Simulation summary

## TiSi₂ thermal ALD using TiBr₄ as the first precursor and SiH₄ as the second, on the Si/Ti-terminated C54-TiSi₂(131) substrate (a < b < c), doses: 10 Pa for 2 s then 100 Pa for 10 s, with 5 s purges
a mean-field microkinetic model on RPBE//rev-vdW-DF2 (worse than guessing on published processes) results
remark: this model missed its lab check; some by-products' volatility is assumed; saturation is unsure, as dense layers rebuild the surface; near this end, etching may be this functional's error
ALD process window, max. temperature (50–400 °C scanned): 375 °C

## thermal ALD of Rh on Rh(100) from Rh(acac)(CO)2, then H2O, doses: 10 Pa for 2 s then 100 Pa for 10 s, with 5 s purges, acac: acetylacetonate
a mean-field microkinetic model on rev-vdW-DF2 (worse than guessing on published processes) results
remark: this model missed its lab check; the model has no sink for the precursor's carbon, so any that stays limits growth; no sign that the precursor is stable; saturation is unsure, as dense layers rebuild the surface; rests on which adsorbates are assumed to crowd each other; the precursor may go on decomposing, so the real window may end far lower; the film may be impure
ALD process window, max. temperature (50–400 °C scanned): 400 °C

## thermal ALD cycle PtF₆ / purge / H₂O / purge for Pt on Pt(111), doses: 10 Pa for 2 s then 100 Pa for 10 s, with 5 s purges
a mean-field microkinetic model on optB88-vdW//rev-vdW-DF2 (worse than guessing on published processes) results
remark: this model missed its lab check; saturation is unsure, as dense layers rebuild the surface
ALD process window, max. temperature (50–400 °C scanned): 175 °C

## Ru thermal ALD on the Ru(101̄5) surface with sequential Ru(chd)(CO)₃, O₃ and H₂ pulses, doses: 10 Pa for 2 s then 100 Pa for 10 s then 100 Pa for 10 s, with 5 s purges, chd: 1,3-cyclohexadiene
a mean-field microkinetic model on RPBE//rev-vdW-DF2 (worse than guessing on published processes) results
remark: this model missed its lab check; every site acts as a step edge in the model; the precursor already loosens a ligand as it lands; the model has no sink for the precursor's carbon, so any that stays limits growth; no sign that the precursor is stable; saturation is unsure, as dense layers rebuild the surface
ALD process window, max. temperature (50–400 °C scanned): 175 °C

## three-reactant thermal ALD of cobalt on the Co(0001) facet, with a Co(CO)₃(NO) dose, then an O₂ dose, then a NH₃ dose, doses: 10 Pa for 2 s then 100 Pa for 10 s then 100 Pa for 10 s, with 5 s purges
a mean-field microkinetic model on rev-vdW-DF2 (worse than guessing on published processes) results
remark: this model missed its lab check; may miss an oxide, with no Hubbard U; the model has no sink for the precursor's carbon, so any that stays limits growth; no sign that the precursor is stable; rests on which adsorbates are assumed to crowd each other; the precursor may go on decomposing, so the real window may end far lower; the film may be impure; by-products leave only because the model's crowding weakens their binding; near this end, a gap in growth may be false, as a full layer can jam in the model
ALD process window, max. temperature (50–400 °C scanned): 100 °C

## thermal Ni ALD on Ni(111) with Ni(tmeda)Cl₂ as the precursor and H₂ as the co-reactant, doses: 10 Pa for 2 s then 100 Pa for 10 s, with 5 s purges, tmeda: tetramethylethylenediamine
a mean-field microkinetic model on rev-vdW-DF2 (worse than guessing on published processes) results
remark: this model missed its lab check; the model has no sink for the precursor's carbon, so any that stays limits growth; no sign that the precursor is stable
ALD process window, max. temperature (50–400 °C scanned): 400 °C

## thermal ALD of Ir on Ir(211) from Ir(C2H4)2(acac), then O2, doses: 10 Pa for 2 s then 100 Pa for 10 s, with 5 s purges, acac: acetylacetonate
a mean-field microkinetic model on optB88-vdW//rev-vdW-DF2 (worse than guessing on published processes) results
remark: this model missed its lab check; every site acts as a step edge in the model; the model has no sink for the precursor's carbon, so any that stays limits growth; no sign that the precursor is stable; crowding rests on a rough rule; near this end, the outcome rests on a by-product's vapour pressure, which is very unsure
ALD process window, max. temperature (50–400 °C scanned): 400 °C

## thermal ALD of CoSi2 on Co/Si-terminated CoSi2(110) from CoCl2, then SiH3Cl, doses: 10 Pa for 2 s then 100 Pa for 10 s, with 5 s purges
a mean-field microkinetic model on r2SCAN+rVV10//rev-vdW-DF2 (worse than guessing on published processes) results
remark: this model missed its lab check; growth may be false or begin too cold, as the functionals may put it too far downhill; growth from the precursor alone may be false; some by-products' volatility is assumed; saturation is unsure, as dense layers rebuild the surface; a dose's limit may be the assumed depth at some temperatures
ALD process window, max. temperature (50–400 °C scanned): 225 °C